Calculated properties

La3Al11 [C2/m] by rev-vdW-DF2 → DOS within ~0.4 eV of EF 0.350 states/eV per atom
AuInTe2 [R3m], (11-20) slab, 6.9 Å thin film by PBE → surface energy per unit area 0.19 J/m²
GeSe2O6 [P21/c], (010) slab, 7.0 Å thin film by PBE → E_vac − E_VBM 7.45 eV
TiTaWN3 [P3m1], point defect Va_N^{0} (next to 3 Ta and 3 W), 24 atoms/cell by r2SCAN → DOS within ~0.4 eV of EF 0.456 states/eV per atom
Fe4Ni [Fmmm] by PBEsol → magnetization M 1.90 Bohr magnetons per atom; vs measured: Fe0.8Ni0.2 (alloy): saturation moment per atom = 2.22 μB
beta-CoAl, (110) slab, 18.1 Å thin film by MEAM (force field) → surface energy per unit area 1.77 J/m²
SnBiSbTe4 [R3m], atomically thin sheet, 1-layer by r2SCAN (remark: doubtful) → E_vac − E_VBM 5.14 eV
Mg2PtSi, (10-10) slab, ca. 7 Å thick, in the ordered crystal's own setting, outermost Mg sites occupied by In by AM05 → DOS within ~0.2 eV of EF 0.434 states/eV per atom